Calculated properties

At the r2SCAN ΔSCF on r2SCAN+rVV10 geometries level, a surface Ir atom (bonded to H and 9 Ir, and to C of the adsorbate; level with the adsorbate-free surface's top heavy atom) beside reacted BMe3 (split into C2H6B (on Ir) and CH3 (on Ir)) on pristine Ir(111) (areal coverage of 0.98 per square nanometer) (remark: its lab check passed, but had no case like this; other products may be lower) shows a core-level Ir 4f7/2 binding energy (from the Fermi level, calibrated to one measured line) of 60.66 eV, a core-level Ir 4f7/2 binding-energy shift (relative to the substrate's own line) of -0.15 eV, an initial-state part of the Ir 4f7/2 shift (relative to the substrate's own line) of -0.22 eV and a final-state (screening) part of the Ir 4f7/2 shift (relative to the substrate's own line) of 0.07 eV.